Simulation summary

With r2SCAN, we obtain for ScZrBi (space group I4/mmm) (-3% equibiaxial strain in (110)) a density of electronic states g(E) within roughly 0.2 eV on either side of the Fermi level of 0.997 states/eV per atom, a ΔE vs. the undeformed cell of 24.84 meV atom⁻¹ and an average in-plane stress (σxx + σyy)/2 (tensile > 0) of -5.798 GPa.

Calculations on TlBi (space group I4/m) with r2SCAN-L yield a density of electronic states g(E) within roughly 0.2 eV on either side of the Fermi level of 0.587 states/eV per atom.